{"formula": "Au", "sg": "Fm-3m, no. 225", "case": "in shear on (111) along [11-2], other stresses relaxed", "xc": "r2SCAN meta-GGA", "volume change (at 1.4% shear strain) [%]": 0.0, "volume change (at 3.5% shear strain) [%]": 0.0, "volume change (at 7% shear strain) [%]": 0.1, "volume change (at 8.8% shear strain) [%]": 0.1, "volume change (at 10.5% shear strain) [%]": 0.2, "volume change (at 14% shear strain) [%]": 0.3}
{"formula": "the Al-terminated θ-CuAl2(110) / 7 atomic planes of N-terminated rock-salt TiN(111) / Al-terminated θ-CuAl2(110) junction", "case": "listed from the bottom up, matched at 7:19:7 surface cells, strained by up to 1.8%, each crystal's close-packed rows turned from the last one's by 10° then 10°", "xc": "LAK + Landauer transport", "remark": "the same calculation in r2SCAN missed its lab check on sharp joins of pure metals; an idealized interface; may not be converged; a layer is distorted or partly rebuilt; a lower structure may exist", "specific resistance [fΩ m²]": 6.60, "mean electron reflection probability [%]": 85.4, "Landauer conductance per area [×10¹⁵ S/m²]": 0.1295}
{"formula": "antipolar orthorhombic (Pbca) HfO2 with Y on 12.5% of the cation sites, Si on 6.25% of the cation sites and compensating vacancies on 3.12% of the O sites", "case": "stress-free, one quasi-random Hf26Y4Si2O62 cell", "xc": "DFT-LDA", "remark": "not checked against measurements", "calculated band gap (counting any defect levels) [eV]": 3.90}
{"formula": "clean Mo(110)", "case": "reaction Mo(NMe2)4 → Mo(NMe2)3* + NMe2* (Mo(NMe2)4 = tetrakis(dimethylamido)molybdenum) at a full inhibitor layer of acetylacetone (enol) (bound by Hacac → C5H7O2* + ½ H2; 3.3 per nm²), less one molecule per cell,, 1.54 nm² cell", "xc": "r2SCAN+rVV10", "remark": "not checked against measurements; a structure isn't fully relaxed; from a constrained structure, not a true saddle", "transition-state energy (relative to the separated reactants) [eV]": 0.76, "activation barrier (from the adsorbed state) [eV]": 1.68, "shift of the transition-state energy by the inhibitor (inhibited less uninhibited surface, each at its best site) [eV]": 5.03}
{"formula": "polar orthorhombic HfO2 (space group Pca2_1) with 12.5% of the cations replaced by Y and 12.5% by Ta", "case": "stress-free, one quasi-random Hf24Y4Ta4O64 cell", "xc": "r2SCAN+rVV10", "mean Born effective charge of Y [e]": 3.99, "mean Born effective charge of Hf [e]": 5.23, "mean Born effective charge of Ta [e]": 6.20, "mean Born effective charge of O [e]": -2.60}
{"formula": "non-crystalline In-Ga oxide of metal composition In:Ga = 1:1", "case": "O atom (neighbours Ga at 1.93 Å (which has 4 O), In at 2.08 Å (5 O), In at 2.22 Å (6 O), In at 2.32 Å (6 O); 2.05 Å from the defect) at an O vacancy (charge +2; the missing O was bonded to 4 In; nearest metals In at 2.1 Å, In at 2.2 Å, In at 2.5 Å, In at 2.7 Å and Ga at 3.7 Å)", "xc": "r2SCAN meta-GGA", "remark": "such values missed their lab check; a learned potential made the glass; the sign means little, as η is near 1", "quadrupole coupling C_Q of ¹⁷O [MHz]": 2.95, "field-gradient asymmetry η": 0.91}
{"formula": "gaseous MoFCl4", "case": "name: tetrachlorofluoromolybdenum", "xc": "ωB97X-D3(BJ)", "largest Cl-Mo-F angle [degrees]": 124}
{"formula": "Si(NH2)3-NHBH2 cluster model of SiBN in the second intermediate state of silicon–nitrogen bond scission by HF2⁻ in water", "case": "3 further explicit waters, etchant at 1 mol/L, associative path; at this point: adduct", "xc": "B3LYP-D4/C-PCM", "Si-N distance (bond to the leaving group) [Å]": 1.834, "Si-F distance (new bond) [Å]": 1.935, "angle between the new bond and the bond to the leaving group [degrees]": 179}
{"formula": "non-crystalline In2O3", "case": "O atom (bonded to 3 In; 2.92 Å from the defect) at an O vacancy holding one H (charge +1; as H on metal; the missing O was bonded to 3 In; nearest metals In at 1.6 Å, In at 2.2 Å, In at 2.4 Å, In at 3.1 Å and In at 3.8 Å)", "xc": "HSE06 on r2SCAN geometries", "remark": "such values missed their lab check; a learned potential made the glass; includes a lasting rearrangement of the glass", "quadrupole coupling C_Q of ¹⁷O [MHz]": 4.52}
{"formula": "clean Ru(0001)", "case": "ordered monolayer of the phosphonic acid C4H11O3P (R-PO(OH)2 → RPO3H* + ½ H2, R = butyl), 3.17 molecules per nm², 1 per cell", "xc": "optB88-vdW on rev-vdW-DF2 geometries", "remark": "not checked against measurements", "reaction energy per molecule (from the uncoated surface and the gas, negative if favourable) [eV]": -2.50}
{"formula": "wurtzite AlN alloyed with Gd at 16.7% of the cation sites", "case": "(0001) film at +3% biaxial strain, one quasi-random Al40Gd8N48 cell", "xc": "r2SCAN meta-GGA", "remark": "not checked against measurements", "lattice constant a [Å]": 3.329, "lattice constant c [Å]": 4.997}
{"formula": "RhSi", "sg": "Pnma", "case": "free-standing 0.47 nm diameter [001] nanowire, 8 atoms per repeat, as Rh4Si4", "xc": "RPBE on rescaled r2SCAN geometries", "remark": "partly reconstructed from the ideal cut", "calculated band gap [eV]": 0.26}
{"formula": "an adlayer of (CH3)3CN on Mo/Si-terminated tetragonal MoSi2(110)", "case": "1.25 nm² cell", "xc": "rev-vdW-DF2", "remark": "not checked against measurements; a forced packing, past saturation", "mean formation energy per adsorbate (4.0 per nm², against CH4(g), NH3(g) and H2(g)) [eV]": 2.27}
{"formula": "hydrogenated amorphous silicon carbon nitride (SiCN:H) with 39 at.% H (model composition Si36N22C28H54)", "case": "reaction Si-CH3 + H2O → Si-OH + CH4 of one molecule with one Si-CH3 bond, at one 1.86 Å bond picked for a low transition state, with the attacked Si bonded to 3 N and 1 C, and the leaving C to 3 H and 1 Si at angles of 109°, 112° and 113° to the bond, in the product", "xc": "r2SCAN+rVV10", "remark": "the glass is a bond-switching model", "distance from the attacked Si to the molecule's O [Å]": 1.65}
{"formula": "ZnEt2 adsorbed on bare GaN(10-10)", "case": "coverage 0.55 per nm², reacted: split into ZnC2H5 (on N) and C2H5 (on Ga), 1 Zn-C bond opened", "xc": "r2SCAN+rVV10", "remark": "not checked against measurements; other products may be lower", "reactive adsorption energy from the gas (negative if exothermic) [eV]": -2.83}
{"formula": "a-InGaZnO (In:Ga:Zn = 1:1:2)", "case": "O atom (neighbours Ga at 1.83 Å (which has 3 O), Zn at 2.01 Å (4 O), In at 2.23 Å (6 O), Zn at 2.50 Å (5 O); 2.92 Å from the defect) at an O vacancy (charge +1; the missing O was bonded to 1 Ga and 2 Zn; nearest metals Ga at 1.9 Å, Zn at 2.1 Å, Zn at 2.5 Å, Zn at 3.2 Å and Ga at 3.3 Å)", "xc": "r2SCAN meta-GGA", "remark": "a learned potential made the glass; this form is never the stable one in HSE06", "net s spin on the atom (in its PAW sphere) [electrons]": 0.004, "net p spin on the atom (in its PAW sphere) [electrons]": 0.049}
{"formula": "(Lu, H) co-doped rutile TiO2 (1 Ti-site Lu and 1 interstitial H in 8 f.u.)", "case": "lowest arrangement found, stress-free, space group P1, the ideal rutile cell's axes a ≤ b, single domain at 0 K and fixed strain", "xc": "GGA-PBEsol", "remark": "the same calculation in r2SCAN+rVV10 missed its lab check; undoped rutile TiO2 comes out much too soft", "mean static permittivity": 79.5, "static permittivity along a": 72.4, "static permittivity along b": 77.8, "static permittivity along c": 88.3}
{"formula": "the reaction Ir(Me-amd)* → Ir(CH3NC(CH3)NCH2)* + H* on Ir(111)", "case": "Me-amd: N,N'-dimethylacetamidinate", "xc": "optB88-vdW//rev-vdW-DF2", "remark": "the same calculation in rev-vdW-DF2 missed its lab check", "activation barrier from the adsorbed reactant [eV]": 0.94}
{"formula": "AlN", "sg": "P63mc, no. 186", "case": "cleavage through a sheet of Be on Al sites in the (10-10) plane, wurtzite structure, 1.62 Be per nm² or 1 per 4 primitive cells of the plane, neutral cell, cut between atomic planes 1.79 Å apart, with Al and N outermost on both sides", "xc": "r2SCAN+rVV10 on r2SCAN geometries", "remark": "not checked against measurements; may depend on the slab's thickness", "change in the relaxed work of separation per Be atom (its segregation energy from the crystal to the new surface, negative if it embrittles) [eV]": -2.05, "relative change in the relaxed work of separation (from the pure crystal's) [%]": -10.2, "relaxed work of separation (both faces together) [J/m²]": 4.71}
{"formula": "gas-phase reaction ZnMe2(thf) → ZnMe2 + THF", "case": "thf: tetrahydrofuran", "xc": "r2SCAN-D4//PBE0-D3(BJ)", "remark": "not checked against measurements", "bond dissociation enthalpy at 298 K [kJ/mol]": 27.2}
{"formula": "amorphous SiO2 (OH/Si = 1/6, modeled as Si36O75H6)", "case": "one Kr atom, at one cell's bottleneck, centred 0.87 Å from the nearest atom of the undisturbed glass, closest contact Kr to H 2.74 Å", "xc": "r2SCAN on r2SCAN+rVV10 geometries", "remark": "not checked against measurements; the glass is a bond-switching model", "barrier to permeation (highest point of the easiest path through the glass, relative to the free gas) [eV]": 1.28, "barrier to diffusion (highest point of the easiest path through the glass, relative to the lowest site) [eV]": 1.23}
{"formula": "a bilayer of WSSe (S-W-Se from the bottom) on MoSe2 in AbA BcB stacking", "case": "sites lettered from the bottom, anions in capitals, strained to a common lattice", "xc": "optB86b-vdW", "remark": "not checked against measurements; sensitive to the choice of valence shells", "interlayer spacing between the facing atomic planes [Å]": 3.084}
{"formula": "Ce-doped polar orthorhombic ZrO2 (Pca2₁) with Ce on 12.5% of cation sites", "case": "(001) film at -2% biaxial strain, one quasi-random Zr28Ce4O64 cell, single domain, axis 1 the long one and 3 along the polarization as counted from fluorite", "xc": "r2SCAN meta-GGA", "remark": "not checked against measurements", "piezoelectric constant e33 [C/m²]": -0.81, "piezoelectric constant e31 [C/m²]": -0.70, "piezoelectric constant e32 [C/m²]": -1.77, "piezoelectric constant e15 [C/m²]": 0.01, "piezoelectric constant e24 [C/m²]": 0.85}
{"formula": "hydroxylated α-Al2O3(0001) (15.3 bridging OH/nm²)", "case": "band of the O-H stretch of OH bonded to two Al (the lower in wavenumber of 2 such; one mode per cell) at the reacting site before the step O-H* + SiH3(NSi2H6) → O-SiH3* + disilazane, 1.4 nm² cell", "xc": "rev-vdW-DF2", "remark": "such values missed their lab check in r2SCAN+rVV10", "harmonic wavenumber [cm-1]": 3672}
{"formula": "SiHF2 adsorbed on Si-terminated CoSi2(111)", "xc": "rev-vdW-DF2", "shortest bond from adsorbate Si to surface Co [Å]": 2.32, "shortest bond from adsorbate Si to surface Si [Å]": 2.88, "F-Si bond length within the adsorbate [Å]": 1.62, "Si-H bond length within the adsorbate [Å]": 1.50}
{"formula": "isolated Ti⁰–Os⁰ atom pair", "case": "lowest electronic state found, relative to the separate atoms", "xc": "scalar-relativistic CCSD(T)", "remark": "not checked against measurements", "interaction energy (0.4 Å apart) [eV]": 4279.7, "interaction energy (0.45 Å apart) [eV]": 2993.3, "interaction energy (0.5 Å apart) [eV]": 2149.4, "interaction energy (0.6 Å apart) [eV]": 1177.8, "interaction energy (0.7 Å apart) [eV]": 664.0, "interaction energy (0.8 Å apart) [eV]": 376.0}
{"formula": "gas-phase ion-pair formation e⁻ + B(OEt)2 → B(OEt)⁻ (as loosely held pieces) + OEt⁺ (rearranged) + e⁻", "xc": "CCSD(T)//ωB97X-D3(BJ)", "remark": "not checked against measurements", "thermochemical threshold energy at 0 K [eV]": 9.02}
{"formula": "gaseous CoCl2(NH3)", "case": "name: amminedichlorocobalt", "xc": "ωB97M-V without VV10//ωB97X-D3(BJ)", "remark": "not checked against measurements", "mean static electronic polarizability [Å³]": 10.1}
{"formula": "hexagonal La2O3", "sg": "P-3m1", "case": "interstitial H next to interstitial H, in its lowest form at each charge", "xc": "DD-r2SCAN", "remark": "the pair may not be bound; not checked against measurements", "relaxation volume (charge -2, Fermi level at the valence band top) [Å³]": 6.8, "relaxation volume (charge -2, Fermi level at the conduction band bottom) [Å³]": 5.8, "slope of the formation energy with tensile biaxial strain in the (001) plane (charge -2, Fermi level at the valence band top) [meV/%]": -200, "slope of the formation energy with tensile strain under uniaxial stress along [100] (charge -2, Fermi level at the valence band top, minimum over orientations) [meV/%]": -43, "slope of the formation energy with tensile strain under uniaxial stress along [100] (charge -2, Fermi level at the valence band top, maximum over orientations) [meV/%]": -29}
{"formula": "Rh(C2H5)(CO)2* → Rh(C2H4)(CO)2* + H* on Al/Rh-terminated RhAl(110)", "xc": "optB88-vdW//rev-vdW-DF2", "remark": "the same calculation in rev-vdW-DF2 missed its lab check; the barrier may be too low, as DFT didn't follow the whole path", "activation barrier from the adsorbed reactant [eV]": 0.47}
{"formula": "monoclinic ZrO2", "sg": "P21/c, no. 14", "case": "B at the Zr position", "xc": "r2SCAN meta-GGA", "unpaired electrons (charge +2)": 1, "unpaired electrons (charge +1)": 0.0, "unpaired electrons (charge 0)": 1, "unpaired electrons (charge -1)": 0.0}
{"formula": "substitutional defect Zn_Sn in an unsupported 1T-SnS2 sheet one monolayer thick", "xc": "r2SCAN+rVV10", "remark": "one charge is never the lowest in HSE06 (negative U); such values missed their lab check", "transition level above valence band (0/-1) [eV]": 1.42, "transition level below conduction band (0/-1) [eV]": 0.53, "transition level relative to the vacuum level (0/-1) [eV]": -5.69, "transition level above valence band (-1/-2) [eV]": 1.68, "transition level below conduction band (-1/-2) [eV]": 0.27, "transition level relative to the vacuum level (-1/-2) [eV]": -5.43}